DFT results

MgAl4As4Te (Cmc21), Si_As
functional: r2SCAN+rVV10, against HSE06's band edges
silicon acceptor depth relative to the valence band edge: 0.49 eV
distance of the deepest charge transition level from the closer band edge: 0.49 eV